DFT results

Compound  Symmetry  Case  Theory  Remark  Result
HfO<sub>2</sub>:Sn (Pca2₁, Sn on 6.25% of cation sites)  -  (111) epitaxial film, 0% biaxial strain, alloy modeled by one Hf<sub>30</sub>Sn<sub>2</sub>O<sub>64</sub> SQS  PBEsol  not checked against measurements  lattice constant a 5.236 angstrom; lattice constant b 5.014 angstrom; lattice constant c 5.043 angstrom
gaseous GaCl2(OCH2CF3)  -  name: dichloro(2,2,2-trifluoroethoxo)gallium  B2GP-PLYP-D3(BJ)//ωB97X-D3(BJ)  not checked against measurements  vertical ionization potential 11.35 eV; adiabatic ionization energy 10.43 eV; electron affinity E(optimized neutral) − E(optimized anion) 1.84 eV; vertical electron detachment energy of the anion 3.54 eV
Cl-atom loss on electron ionization of gaseous NbCl<sub>3</sub> (products: NbCl<sub>2</sub>⁺ + Cl + 2 e⁻)  -  -  CCSD(T)//ωB97X-D3(BJ)  not checked against measurements  thermodynamic energy threshold E<sub>thr</sub> at 0 K 12.38 eV
gas-phase ion-pair dissociation e⁻ + WClBr3 → WBr3⁺ + Cl⁻ + e⁻  -  -  B2GP-PLYP-D3(BJ)//ωB97X-D3(BJ)  not checked against measurements; a ground state's spin is unsure  thermodynamic energy threshold E<sub>thr</sub> at 0 K 8.32 eV
cubic Cu  Fm-3m  N atom adsorption on the (111) surface, N in a mid-terrace hcp site on unreconstructed vicinal (332), coordinated to 3 terrace Cu, close-packed B-type steps (triangular microfacet), terrace width 11.7 Å, one N per 7.6 Å of step  PBEsol  -  z − z(unrelaxed terrace) 1.02 angstrom; d<sub>min</sub>(N-Cu) 1.82 angstrom
monoclinic HfO<sub>2</sub>  P2<sub>1</sub>/c  sodium replacing hafnium, μ<sub>tot</sub>(q = -1) = 0 μB, μ<sub>tot</sub>(q = -2) = 1 μB  r²SCAN + one-dimensional multiphonon theory with HSE06 coupling  one charge is never the lowest (negative U); one vibration describes it poorly; from an extrapolated curve; such values missed their lab check badly, and real capture can be far faster  direct non-radiative multiphonon capture cross-section for electrons at room temperature, defect initially in charge state -1 4.9e-17 cm²
α-quartz SiO2(0001) with 9.7 geminal silanols per nm²  -  ordered monolayer of the aminosilane C16H34F3NSi (O-H* + R-SiMe2(NMe2) → O-SiMe2R* + HNMe2, R = 12,12,12-trifluorododecyl), 3.25 molecules per nm², 2 per cell  BEEF-vdW on rev-vdW-DF2 geometries  not checked against measurements  reaction energy per molecule relative to the uncoated surface and gas-phase molecules (negative = favorable) -0.65 eV
gas-phase reaction ZnH(OtBu) → Zn + tBuOH  -  -  ωB97M(2)//PBE0-D3(BJ)  not checked against measurements  reaction enthalpy change, ΔH<sub>rxn</sub> (298 K) 33.5 kJ mol⁻¹
gas-phase reaction Ta(OEt)5 + H2S → Ta(OEt)4(SH) + EtOH  -  -  r²SCAN-D4//PBE0-D3(BJ)  not checked against measurements; the saddle lies below the separated products; the barrier from the reactants' complex may be much higher  ΔH^‡ at 298 K for one step, referenced to isolated reactants 1.6 kJ mol⁻¹
otherwise H-covered 4H-SiC(000-1)  -  reaction H(g) + F* → HF(g) (abstraction by a radical) at a surface C atom, a neighbouring C bears H, 0.98 nm² cell  HSE06-D3(BJ)//r²SCAN+rVV10 with a CCSD(T) cluster correction  not checked against measurements  reactant E<sub>ad</sub> (negative for exothermic adsorption) -0.02 eV; overall reaction energy ΔE (isolated reactants → isolated products) -1.69 eV; pre-desorption reaction energy E<sub>rxn</sub> (vs. separated reactants) -2.02 eV; desorption energy of the gas-phase product 0.33 eV
β-Si<sub>3</sub>N<sub>4</sub>(0001) (NH<sub>2</sub>: 6.0 nm⁻², NH: 6.0 nm⁻²)  -  band of the symmetric N-H stretch of hydrogen-bonded NH2 bonded to Si (the higher in wavenumber of 2 such; 2 modes per cell) at the reacting site after the step N-MoF5* + NH3 → N-MoF4(NH2)* + HF (earlier: MoF6 binds at N-H and loses F as HF; one surface proton had also moved), 1.5 nm² supercell  PBEsol  such values missed their lab check in r2SCAN+rVV10; the product may have lower forms  mean harmonic wavenumber weighted by IR intensity 3414 cm^-1
Ge-substituted GaN (P63mc, N-site dopant fraction 1.39%, dopant density 6.1×10²⁰ cm⁻³)  -  periodically repeated neutral dopants, lattice constants fixed at the undoped r2SCAN values, no SOC  LAK on r²SCAN geometries  not checked against measurements  calculated mean energy of the majority-spin Ge p level in the gap (above the valence band edge) 0.75 eV; calculated bottom of the majority-spin Ge p level in the gap (above the valence band edge) 0.65 eV; calculated top of the majority-spin Ge p level in the gap (above the valence band edge) 0.81 eV; fractional occupation of the in-gap Ge p level in the majority spin channel 100 %; share on Ge of the majority-spin Ge p level in the gap 29 %
WS<sub>2</sub> (6 layers, stacked AbA BcB CaC AbA BcB CaC)  -  sites labeled bottom to top, uppercase for anions and lowercase for cations  LDA  not checked against measurements  vertical distance between the adjacent surface atomic planes of layers 1 and 2, counted from the bottom 2.934 angstrom; vertical distance between the adjacent surface atomic planes of layers 2 and 3, counted from the bottom 2.940 angstrom; vertical distance between the adjacent surface atomic planes of layers 3 and 4, counted from the bottom 2.942 angstrom; vertical distance between the adjacent surface atomic planes of layers 4 and 5, counted from the bottom 2.940 angstrom; vertical distance between the adjacent surface atomic planes of layers 5 and 6, counted from the bottom 2.934 angstrom
Nb  Im-3m  Ge on Nb's site at the top of the slip by 1/2[1-11] on (110)  r2SCAN  not checked against measurements  segregation energy at the site closest to the fault plane (negative = bound) -0.145 eV; Δγ per 1% of sites (dilute random solution estimate) 1.1 mJ/m²
rhombohedral TiBaO<sub>3</sub>  -  hafnium replacing titanium, μ<sub>i</sub> = μ<sub>i</sub>(pure element) for every species  r²SCAN with HSE06 band edges  not checked against measurements  defect formation energy at mid-gap -1.08 eV; thermodynamically stable charge state at E<sub>F</sub> = E<sub>VBM</sub> + E<sub>g</sub>/2 0.00 e
dipolar dissociation (DD) channel e⁻ + Sc(SH)<sub>3</sub> → [SH]⁻ + [Sc(SH)<sub>2</sub>]⁺ + e⁻ (gas phase)  -  -  ωB97M-V//ωB97X-D3(BJ)  not checked against measurements  thermodynamic energy threshold E<sub>thr</sub> at 0 K 8.37 eV